K2Li2SnSe4 (C2/m) was studied in SOGGA, where its lowest optical phonon at the zone centre (negative if imaginary) equals 73.09 cm⁻¹.

Ga3BN2As2 (Cm) was studied in DFT-r2SCAN, where its lowest optical phonon at the zone centre (negative if imaginary) equals 89.86 cm⁻¹.